First-principles data

bare rutile TiO2(110), surface Ti atom (bonded to 5 O, and to O of the adsorbate; 1.3 Å below the adsorbate-free surface's top heavy atom; one of 2 alike) beside reacted HCOOH (split into CHO2 (on Ti) and H (on O)), coverage 0.87 per nm² / r²SCAN ΔSCF on r²SCAN+rVV10 geometries (remark: other products may be lower; less sure, as electrons probably drifted into a level that the hole pulls down; less sure for a transition metal in a compound) / Ti 2p3/2 relative binding energy (substrate line set to zero): 0.21 eV / final-state component of the Ti 2p3/2 CLS (referenced to the substrate line): 0.02 eV
clean TiN(100), surface Ti atom (bonded to 5 N, and to Cl of the adsorbate; level with the adsorbate-free surface's top heavy atom; one of 4 alike) beside the adsorbed product of the step TaCl5 → TaCl4* + Cl*, surface coverage 0.86 nm⁻² / RPBE ΔSCF on r²SCAN+rVV10 geometries (remark: its lab check passed, but had no case like this; the product may have lower forms) / Ti 2p3/2 relative binding energy (substrate line set to zero): 0.06 eV
bare (001) surface of C54-TiSi2, surface Ti atom (bonded to H and 7 Si, and to C of the adsorbate; level with the adsorbate-free surface's top heavy atom) beside intact adsorbed SiH3(NiPr2), surface coverage 0.64 nm⁻² / RPBE ΔSCF on r²SCAN+rVV10 geometries (remark: its lab check passed, but had no case like this; the thin slab distorts; the surface is metastable, as it has a lower form; a bond of the surface opens) / Ti 2p3/2 relative binding energy (substrate line set to zero): 0.50 eV